Computed values

WC gives Ga₅AlN₆ (space group Cm) a harmonic mean of the directional hole effective masses of 0.466 m_e.
DFT (PBEsol) gives MgHgSeTe (space group R3m) a wavenumber of the lowest-lying optical phonon at the Brillouin zone centre (negative if imaginary) of 29.70 cm-1.
DFT-LDA gives Ga2SeS (space group P-6m2) a calculated band gap Eg of 0.88 eV.
r2SCAN+D3(BJ) gives InSbS₃ (space group C2/m) (remark: doubtful) a D(E) averaged from about 0.2 eV below to about 0.2 eV above EF of 0.150 states/eV per atom.
DFT (PBE) predicts that Pb₂SeTe (space group R3m) (remark: doubtful: it includes the strain energy of another functional's geometry) has a ΔHf of -0.32 eV/atom.
CHGNet 0.3.0 (machine-learned potential) predicts that GaAlAsSb (space group P3m1) (at 0.5 GPa) has a wavenumber of the lowest-lying optical phonon at the Brillouin zone centre (negative if imaginary) of 38.49 cm-1.
SevenNet-0 (machine-learned potential) gives W₃TaFe₈ (space group P3m1) a compression modulus of 242 GPa.
DFT (r2SCAN) predicts that Mg₂GeO₄ (space group P3̄m1) (uniaxial [112̄0] strain of -1.6%) has a mean ε_trans of 0.402 %.